Computed values

- Ti3SiCN (P-3m1), neutral B interstitial, 48-atom cell, from the pure elements: HSE06 (remark: doubtful: it includes the strain energy of another functional's geometry) formation energy E_f 1.09 eV
- Mg3CdZn4O8 (P3m1), neutral Zn on the Mg site (Zn_Mg) (site 2 of 3), 48-atom simulation cell, with respect to the elemental phases: r2SCAN formation energy E_f 2.43 eV
- Mg2PtGaO6 (R3), neutral Ga-on-Pt antisite, 40-atom cell, from the pure elements: r2SCAN formation energy E_f -1.79 eV
- Ag2HgSiSe2Te2 (C2), neutral Cu interstitial (Cu_i), 32-atom simulation cell, with respect to the elemental phases: vdW-DF2 (remark: doubtful: it includes the strain energy of another functional's geometry) formation energy E_f 1.68 eV